Calculated properties

According to r²SCAN+rVV10, a surface Ru atom (bonded to O and 9 Ru, and to O and Ru of the adsorbate; 1.0 Å below the adsorbate-free surface's top heavy atom; one of 2 alike) beside reacted RuO4 (split into O2Ru (on Ru) and 2 × O (on Ru)) on Ru(0001), with a quarter layer of O in hcp hollows (2×2) (coverage 0.99 per nm²) (remark: other products may be lower) has a bond length Ru-O of 2.03 Å, a shortest bond length Ru-Ru of 2.67 Å, a longest bond length Ru-Ru of 2.81 Å, a bond length Ru-O (to the adsorbate) of 2.02 Å and a bond length Ru-Ru (to the adsorbate) of 2.58 Å.